Formula & Symmetry & System & Theory & Remark & Result \\
\hline
trigonal Au1 Nb1 Sn2 & #152 & - & r²SCAN & - & volume per atom 21 A^3/atom \\
triclinic Ge2 Ni1 O5 & #2 & - & HSE06 & - & computed E$_g$ (direct) 4.26 eV; volumetric mass density 5.83 g/cm3 \\
monoclinic Al1 Fe1 Ni2 O8 V2 & #12 & start: HSE06 & G0W0@HSE06 & - & G₀W₀(HSE06) fundamental gap 2.65 eV; minimum spin-conserving direct band gap (HSE06+G0W0) 2.72 eV; spin splitting of the conduction band edge (HSE06+G0W0) 1.73 eV; valence band edge spin splitting (HSE06+G0W0) 1.13 eV \\
AlHf3N5 & C2/m & - & PET-MAD, harmonic, on a structure that the potential relaxed and DFT didn't & - & frequency of the softest zone-centre optic mode with a machine-learning interatomic potential (negative when imaginary) 63 cm⁻¹; MLIP highest zone-center phonon frequency without the non-analytical correction 843 cm⁻¹; lowest phonon frequency at cell-doubling wavevectors from a machine-learning potential (negative if imaginary) 37 cm⁻¹; most negative phonon frequency (MLIP, 0 if no imaginary modes) 0 cm⁻¹; highest phonon wavenumber calculated with a machine-learning force field 848 cm⁻¹; average phonon frequency from a machine-learning interatomic potential 395 cm⁻¹ \\
monoclinic Ag2 Bi1 Ge1 O5 & #14 & - & r2SCAN+rVV10 & - & formation energy -1.0 eV per atom \\
monoclinic O6 Ru1 W1 & #14 & - & r2SCAN+rVV10 & - & computed band gap E$_g$ 0.0 eV \\
monoclinic Bi1 Fe1 O4 & #13 & start: r²SCAN & DFT (r2SCAN) & - & r2SCAN mean-field band gap underlying one-shot GW 0.13 eV \\
monoclinic Nb1 S6 V1 & #6 & - & r2SCAN+rVV10 & - & modulus of elasticity in shear 27 GPa; tensile modulus 67 GPa \\
triclinic Cl6 I6 Pt3 Rb2 Ti1 & #2 & - & r²SCAN & - & formation energy -1.1 eV per atom \\
tetragonal Mg4 O5 V1 & #87 & - & r²SCAN & - & formation energy -2.8 eV per atom \\
orthorhombic Fr2 Pt1 Sb2 & #63 & (130)-oriented surface & r²SCAN & perhaps lowered by a distortion & surface energy σ 0.2 J/m2 \\
Sr2Ga3Si4 & P-3m1 & - & r²SCAN & - & formation energy -0.3 eV per atom \\
tetragonal Al1 Ga1 Li6 Mg6 P8 & #111 & - & r2SCANh & - & formation energy -0.9 eV per atom \\
cubic Ba1 La3 O3 & #221 & - & r²SCAN & the magnetic order is undecided & highest magnetic moment on any atom 0.09 Bohr magnetons; J$_s$ 0.08 T; absolute spin polarisation at the Fermi level 15 % \\
LiMgNi2Ti8N12 & C2/m & - & r²SCAN & the magnetic order is undecided & magnetic moment per atom 0.1 Bohr magnetons per atom \\
Hf5Mo2Co8Al5 & I4/mmm & - & r²SCAN & - & computed band gap E$_g$ 0.0 eV \\